Simulation summary

- tetragonal ZrSbAs (P4/mmm): r2SCAN+rVV10 E_f -0.60 eV/atom